First-principles data

With r²SCAN+rVV10, we obtain for aluminium antimonide (AlSb) (P63mc) a formation energy of -0.24 eV per atom. In experiments on AlSb (zincblende, F-43m), the formation enthalpy is -50.2 kJ/mol (300 K). With r2SCAN meta-GGA, we obtain for As3Li5MgZn (P3m1) a formation energy of -0.77 eV per atom. With r2SCAN meta-GGA, we obtain for Be2GeO4 (Pc) a formation energy of -2.43 eV per atom. Calculations on CaSeO3 (Pnma) with r²SCAN+rVV10 yield a formation energy of -2.07 eV per atom. With r2SCAN meta-GGA, we obtain for Cd3Li (Pm-3m) a formation energy of -0.15 eV per atom. Calculations on aluminium orthoborate (AlBO3) (C2/m) with r2SCAN meta-GGA yield a formation energy of -2.88 eV per atom. With r2SCAN meta-GGA, we obtain for Be8CoNi4 (P2/m) a formation energy of -0.32 eV per atom. With r2SCAN meta-GGA, we obtain for wurtz-kesterite Ag2CdS4Sn a formation energy of -0.46 eV per atom. In the lab, Ag2CdS4Sn (phase not stated) shows a formation enthalpy of -383.3 kJ/mol (298 K). Calculations on BaBe2As2 (P-3m1) with r2SCAN meta-GGA yield a formation energy of -0.67 eV per atom. With r2SCAN meta-GGA, we obtain for InZr2TaO8 (P-1) a formation energy of -3.13 eV per atom. With DFT (PBEsol), we obtain for Mg3N7Zr4 (I4/mmm) a formation energy of -1.54 eV per atom. Calculations on AlGa2LiMg6Te9 (C222) with r²SCAN+rVV10 yield a formation energy of -0.79 eV per atom. With r²SCAN+U, we obtain for Cs7Cu7O16 (C2/m) a formation energy of -1.01 eV per atom. With r²SCAN+rVV10, we obtain for SrAgAs (P63/mmc) a formation energy of -0.92 eV per atom. With r2SCAN meta-GGA, we obtain for Fe2PaY2 (C2/c) a formation energy of 0.03 eV per atom. With r²SCAN+rVV10, we obtain for As11Si3 (Pm) a formation energy of -0.03 eV per atom.